Calculated properties

Compound; Case; Method; Remark; Stable charge with the Fermi level at the VBM of Si0.25Ge0.75 [e]; Stable charge with the Fermi level at the CBM of Si0.25Ge0.75 [e]
a Ge dangling bond (backed by two Ge and one Si) with N in place of the Ge near the interface of SiO2 on relaxed Si0.25Ge0.75(001); 0.5 Å into the Si0.25Ge0.75 from interface 2; HSE; "one site in one model; shallow levels aren't counted"; 0.00; -2